[DFT (r2SCAN)] LaGa3Al [I4mm]: volume = 20.7 Å³/atom